Co3Si(1 0 1) surface (space group I4/mcm), thickness t = 4.0 Å by r2SCAN => magnetic moment per atom 1.25 μB per atom
VTeSe4 (space group C2/m), Te-site Po, 1 of 6 replaced by r2SCAN => mean density of states in a window of roughly ±0.4 eV centred on EF 0.321 states/eV per atom, spin polarization P close to the Fermi level 53.23 %, net spin magnetisation per cell 6.686 μ_B, largest on-site spin moment 1.595 μ_B